First-principles data

Pb7SSe5Te in R3m by PET-OMat-S (machine-learned potential) => formation energy per atom -0.54 eV/atom
KNa₂Sc₃Se₆ in Cm, #8 by vdW-DF3-opt2 (remark: doubtful: it includes the strain energy of another functional's geometry) => formation energy per atom -1.66 eV/atom